Simulation summary

When TbCuPb in P63mc is calculated with HSE06, the undoped Seebeck coefficient (300 K) is -11 μV/K, the undoped Seebeck coefficient (600 K) is -20 μV/K and the undoped Seebeck coefficient (900 K) is -26 μV/K. When holes in α-BeCl2 in Ibam is calculated with HSE06 + spin-orbit coupling, the Seebeck coefficient at 300 K (doping 1e+18 per cm³) is 709 μV/K, the Seebeck coefficient at 300 K (doping 1e+19 per cm³) is 510 μV/K, the Seebeck coefficient at 300 K (doping 1e+20 per cm³) is 314 μV/K and the Seebeck coefficient at 300 K (doping 1e+21 per cm³) is 127 μV/K. When Cu$_{3}$STe$_{3}$V in R3m is calculated with r2SCAN, the powder d is 25.2 pm/V, the largest d with pump and harmonic polarised alike is 35.4 pm/V and the Miller ratio is 0.041 pm/V. When OSc$_{2}$ in I4$_{1}$/amd is calculated with r2SCAN, the highest phonon energy is 54 meV. We ran r2SCAN + spin-orbit coupling on electrons in wolframite InO$_{4}$Ta in P2/c and found that its highest power factor over relaxation time (300 K) is 9.3 ×10¹⁰ W/(m K² s), its highest power factor over relaxation time (600 K) is 30 ×10¹⁰ W/(m K² s) and its highest power factor over relaxation time (900 K) is 49 ×10¹⁰ W/(m K² s). We ran HSE06 on itsiite (B$_{2}$Ba$_{2}$CaO$_{14}$Si$_{4}$) and found that its electronic permittivity is 2.61, its refractive index is 1.61, its birefringence is 0.007, its reflectance below the gap is 0.055 and its electronic polarisability is 25.7 Å³ per formula unit. We ran r2SCAN on Ge$_{2}$HfO$_{7}$Sr in C2 and found that its powder d is 0.84 pm/V, its largest d with pump and harmonic polarised alike is 1.15 pm/V and its Miller ratio is 0.063 pm/V. We ran r2SCAN on BeKO$_{4}$P in Pna2$_{1}$ and found that its rms displacement along one axis at 0 K (K) is 0.063 Å, its rms displacement along one axis at 0 K (Be) is 0.059 Å, its rms displacement along one axis at 0 K (P) is 0.040 Å and its rms displacement along one axis at 0 K (O) is 0.060 Å. When electrons in NbO$_{8}$RhSr$_{4}$ in Cmmm is calculated with r2SCAN + spin-orbit coupling, the Seebeck coefficient at 300 K (doping 1e+18 per cm³) is -500 μV/K, the Seebeck coefficient at 300 K (doping 1e+19 per cm³) is -302 μV/K, the Seebeck coefficient at 300 K (doping 1e+20 per cm³) is -110 μV/K and the Seebeck coefficient at 300 K (doping 1e+21 per cm³) is -13 μV/K. When Y2OS2 in P21/c is calculated with r2SCAN, the mean phonon frequency (Y) is 164 cm-1, the mean phonon frequency (O) is 409 cm-1 and the mean phonon frequency (S) is 231 cm-1. When holes in BBaF$_{3}$O in P2$_{1}$/c is calculated with r2SCAN + spin-orbit coupling (remark: The holes are so heavy that they may hop rather than move in bands, which the calculation assumes), the Seebeck coefficient at 900 K (doping 1e+18 per cm³) is 824 μV/K, the Seebeck coefficient at 900 K (doping 1e+19 per cm³) is 625 μV/K, the Seebeck coefficient at 900 K (doping 1e+20 per cm³) is 427 μV/K and the Seebeck coefficient at 900 K (doping 1e+21 per cm³) is 229 μV/K. We ran r2SCAN + spin-orbit coupling on holes in lautite (AsCuS) (remark: The undoped crystal's own electrons and holes change the coefficient by 10 μV/K or more up to 10¹⁹ per cm³ at 300 K, up to 10²⁰ at 600 K and up to 10²⁰ at 900 K, and the second set's often at heavier doping and lower temperature too. Those values, of which some even have their sign reversed, hang on the overlap, and on giving electrons and holes the same relaxation time. r2SCAN can close a real gap. HSE06 gives these bands a gap of 0.57 eV) and found that its highest power factor over relaxation time (300 K) is 5.8 ×10¹⁰ W/(m K² s), its highest power factor over relaxation time (600 K) is 22 ×10¹⁰ W/(m K² s) and its highest power factor over relaxation time (900 K) is 42 ×10¹⁰ W/(m K² s). When O$_{19}$Ru$_{4}$Sr$_{7}$ in C2/m is calculated with r2SCAN, the mean on site force constant (Sr) is 90 N/m, the mean on site force constant (Ru) is 579 N/m and the mean on site force constant (O) is 170 N/m. We ran HSE06 + spin-orbit coupling on holes in perovskite F$_{3}$NaZn and found that its highest power factor over relaxation time (300 K) is 36 ×10¹⁰ W/(m K² s), its highest power factor over relaxation time (600 K) is 64 ×10¹⁰ W/(m K² s) and its highest power factor over relaxation time (900 K) is 80 ×10¹⁰ W/(m K² s). We ran HSE06 + spin-orbit coupling on holes in F$_{7}$K$_{3}$Si in P4/mbm (remark: The holes are so heavy that they may hop rather than move in bands, which the calculation assumes) and found that its Seebeck coefficient at 900 K (doping 1e+18 per cm³) is 896 μV/K, its Seebeck coefficient at 900 K (doping 1e+19 per cm³) is 697 μV/K, its Seebeck coefficient at 900 K (doping 1e+20 per cm³) is 499 μV/K and its Seebeck coefficient at 900 K (doping 1e+21 per cm³) is 299 μV/K. We ran r2SCAN on Au$_{4}$V in I4/m (remark: without LO-TO splitting) and found that its top optical phonon is 190 cm⁻¹.